Calculations on MgHgGeSe₄ in C2, no. 5 with PBE yield a ΔH_mix relative to Hg₂GeSe₄ (I-4) and Mg₂GeSe₄ (I-4) of -0.613 meV atom⁻¹.